DFT results

We ran r2SCAN on KAuI$_{4}$O$_{12}$ (C2) and found that its heat of formation is -0.5 eV per atom.
When ZnO (P4/nmm) is calculated with r2SCAN+rVV10, the heat of formation is -1.3 eV per atom. In experiments on ZnO (P63mc), the formation enthalpy is -83.17 kcal/mol (powder, 298 K, inactive, BET 0.5 m2/g).
We ran r2SCAN on Rb2Na5O2Cl3 (I4/mmm) and found that its heat of formation is -1.7 eV per atom.
We ran r2SCAN on NiMoP (P$\bar{6}$2m) and found that its heat of formation is -0.6 eV per atom.
We ran r2SCAN on HfCaCsF$_{7}$ (Cmcm) and found that its heat of formation is -4.0 eV per atom.
We ran r2SCAN+rVV10 on YSbI (C2/m) and found that its heat of formation is -1.2 eV per atom.
We ran r2SCAN on PbZnF4 (I41/a) and found that its heat of formation is -2.5 eV per atom.
When HgSb$_{2}$S$_{4}$ (C2/m) is calculated with r2SCAN+rVV10, the heat of formation is -0.3 eV per atom.
When NbO$_{5}$As (C2) is calculated with r2SCAN+D4, the heat of formation is -2.1 eV per atom.
When U$_{3}$Tl$_{10}$K$_{2}$O$_{15}$ (C2/m) is calculated with r2SCAN, the heat of formation is -1.9 eV per atom.
When In$_{3}$Hg$_{2}$As$_{3}$Se$_{2}$ (C222$_{1}$) (spin-unpolarized) is calculated with PBE, the heat of formation is -0.2 eV per atom.
When Ru$_{2}$P (diruthenium phosphide) (Pnma) is calculated with r2SCAN, the heat of formation is -0.4 eV per atom.
We ran r2SCAN on Sn$_{2}$SF$_{2}$ (P$\bar{3}$m1) and found that its heat of formation is -1.5 eV per atom.
We ran r2SCAN on NiScGe (Pnma) and found that its heat of formation is -0.8 eV per atom.
When Sn$_{3}$Hf$_{5}$Mg$_{2}$B$_{6}$ (R3m) is calculated with r2SCAN, the heat of formation is -0.7 eV per atom.
We ran r2SCAN on GaPbBaF$_{7}$ (P$\bar{1}$) and found that its heat of formation is -3.2 eV per atom.
We ran PBE on CsOs4P3 (P4/mmm) and found that its heat of formation is -0.1 eV per atom.
We ran r2SCAN on Bi$_{3}$Ni$_{11}$As$_{10}$ (R$\bar{3}$m) and found that its heat of formation is -0.2 eV per atom.
When Hf$_{2}$N$_{2}$S (Immm) is calculated with r2SCAN+rVV10, the heat of formation is -2.0 eV per atom.
We ran r2SCAN on ScRe2SiC (Cmcm) and found that its heat of formation is -0.4 eV per atom.
We ran r2SCAN on MoTaLi$_{3}$N$_{4}$ (R3m) and found that its heat of formation is -0.9 eV per atom.
When Na$_{2}$B$_{4}$O$_{7}$ (anhydrous borax) (I4$_{1}$cd) is calculated with r2SCAN, the heat of formation is -2.5 eV per atom. Measurements on Na2B4O7 (phase not stated) find a formation enthalpy of -783.2 kcal/mol (polycrystal, 298 K, solution calorimetry).
We ran r2SCAN+rVV10 on Ru$_{4}$CsAs$_{3}$ (P4/mmm) and found that its heat of formation is -0.2 eV per atom.
We ran r2SCAN on InNi$_{2}$Th$_{2}$ (P4/mbm) and found that its heat of formation is -0.5 eV per atom.
When ThSe2 (Pnma) is calculated with r2SCAN+rVV10, the heat of formation is -2.0 eV per atom.
When TiHfN$_{2}$ (R$\bar{3}$m) is calculated with r2SCAN, the heat of formation is -1.9 eV per atom.
When BaNH (I4mm) is calculated with r2SCAN+rVV10, the heat of formation is -0.8 eV per atom. Experimentally, BaNH (Fm-3m) has a formation enthalpy of -225 kJ/mol (298 K).
When TaIrO$_{4}$ (P2/c) is calculated with r2SCAN, the heat of formation is -2.0 eV per atom.
When RhAg$_{3}$Cl$_{6}$ (R$\bar{3}$) is calculated with r2SCAN, the heat of formation is -0.7 eV per atom.
We ran r2SCAN+rVV10 on ThNI (thorium nitride iodide) (R$\bar{3}$m) and found that its heat of formation is -2.0 eV per atom.
When Hf4CS (P63/mmc) is calculated with r2SCAN, the heat of formation is -0.9 eV per atom.
We ran r2SCAN on WB$_{3}$ (tungsten triboride) (C2/m) and found that its heat of formation is -0.2 eV per atom.